r2SCAN predicts that the (110) surface plane of RuCoAl2 intermetallic (P4/mmm) (6.2 Å slab) has an electronic DOS in a window of about ±0.2 eV centered on the Fermi energy of 0.692 states/eV per atom, a spin polarisation near the Fermi level of -42.81 % and a maximum spin magnetic moment on a single atom of 1.076 Bohr magnetons.

SCAN gives the (010) surface plane of Co2Ag2Al3 intermetallic (Cm) (5.7 Å slab) an electronic DOS in a window of about ±0.2 eV centered on the Fermi energy of 0.774 states/eV per atom.

LDA (VWN) predicts that a (111) surface slab of PdAu3 intermetallic (t ≈ 9 Å, outermost Au atoms replaced with Fe) (remark: doubtful) has an electronic DOS in a window of about ±0.2 eV centered on the Fermi energy of 0.796 states/eV per atom.

LDA gives a two-dimensional (2D) nanosheet of titanium disulfide (P-3m1) (3 ML) (remark: doubtful) an electronic DOS in a window of about ±0.2 eV centered on the Fermi energy of 0.177 states/eV per atom.

PBEsol gives Ag (Fm-3m) an electronic DOS in a window of about ±0.2 eV centered on the Fermi energy of 0.276 states/eV per atom and a ⟨v_F⟩ of 13.88 10⁵ m/s.

PW91 gives the (11-20) surface plane of WC-type niobium nitride (13.2 Å slab) an electronic DOS in a window of about ±0.2 eV centered on the Fermi energy of 0.390 states/eV per atom.

vdW-DF-cx gives the (10-10) surface plane of Au2CuSn3 intermetallic (P-3m1) (3.7 Å slab) an electronic DOS in a window of about ±0.2 eV centered on the Fermi energy of 0.494 states/eV per atom.

LDA predicts that the (010) surface plane of NbW intermetallic (Cmmm) (11.4 Å slab) has an electronic DOS in a window of about ±0.2 eV centered on the Fermi energy of 0.858 states/eV per atom.

PBEsol gives the (010) surface plane of ordered Ta0.5Nb0.5As0.5P0.5 (Imm2) (3.4 Å slab) an electronic DOS in a window of about ±0.2 eV centered on the Fermi energy of 0.656 states/eV per atom.

PBE predicts that a (001) surface slab of W2Mo5 intermetallic (approximately 10 Å thick, {411} in cubic notation, with ruthenium replacing the outermost molybdenum) has an electronic DOS in a window of about ±0.2 eV centered on the Fermi energy of 0.916 states/eV per atom.

LDA predicts that the (11-20) surface plane of RuIr intermetallic (P-6m2) (9.5 Å slab) has an electronic DOS in a window of about ±0.2 eV centered on the Fermi energy of 1.377 states/eV per atom.

PBEsol predicts that the (100) surface plane of protactinium diantimonide (P4/nmm) (10.7 Å slab) has an electronic DOS in a window of about ±0.2 eV centered on the Fermi energy of 1.019 states/eV per atom.

PBE gives a (100) surface slab of strontium monosilicide (t ≈ 9 Å, outermost Sr atoms replaced with Sc) an electronic DOS in a window of about ±0.2 eV centered on the Fermi energy of 1.098 states/eV per atom.

r2SCAN predicts that the (100) surface plane of TiMoCo2Si2 (titanium molybdenum cobalt silicide) (Pmn2_1) (7.2 Å slab) has an electronic DOS in a window of about ±0.2 eV centered on the Fermi energy of 0.866 states/eV per atom.

WC predicts that a (100) film of MgPb (about 11 Å thick (on the ordered crystal's own axes), with In for the outermost Mg) has an electronic DOS in a window of about ±0.2 eV centered on the Fermi energy of 0.415 states/eV per atom.

PBEsol predicts that TaWN2 (tantalum tungsten nitride) (P3m1) has an electronic DOS in a window of about ±0.2 eV centered on the Fermi energy of 0.757 states/eV per atom and a ⟨v_F⟩ of 2.789 10⁵ m/s.

vdW-DF-C09 gives the (100) surface plane of nickel monoaluminide (C2/m) (16.0 Å slab) an electronic DOS in a window of about ±0.2 eV centered on the Fermi energy of 0.575 states/eV per atom.

vdW-DF predicts that Fe2PtPd intermetallic (Pmmm) has an electronic DOS in a window of about ±0.2 eV centered on the Fermi energy of 0.632 states/eV per atom, a ⟨v_F⟩ of 4.444 10⁵ m/s, a spin polarisation near the Fermi level of -50.65 % and a maximum spin magnetic moment on a single atom of 2.922 Bohr magnetons.

LDA predicts that the (110) surface plane of PbGe (lead germanide) (F-43m) (6.8 Å slab) has an electronic DOS in a window of about ±0.2 eV centered on the Fermi energy of 0.438 states/eV per atom.

PBE predicts that the (100) surface plane of LaCo2GeSi (I4mm) (6.0 Å slab) has an electronic DOS in a window of about ±0.2 eV centered on the Fermi energy of 0.810 states/eV per atom.

PBE predicts that the (0001) surface plane of RuCo2 intermetallic (P-3m1) (12.5 Å slab) has an electronic DOS in a window of about ±0.2 eV centered on the Fermi energy of 1.544 states/eV per atom, a spin polarisation near the Fermi level of -18.39 % and a maximum spin magnetic moment on a single atom of 1.643 Bohr magnetons.

PBE gives the (111) surface of L12 TiZn3 (Pm-3m) (8.9 Å film) an electronic DOS in a window of about ±0.2 eV centered on the Fermi energy of 0.860 states/eV per atom.

PW91 gives silicon carbide (P6_3/mmc) an electronic DOS in a window of about ±0.2 eV centered on the Fermi energy of 0.123 states/eV per atom.

rev-vdW-DF2 predicts that PdPtSTe (R3m) has an electronic DOS in a window of about ±0.2 eV centered on the Fermi energy of 0.579 states/eV per atom and a ⟨v_F⟩ of 6.048 10⁵ m/s.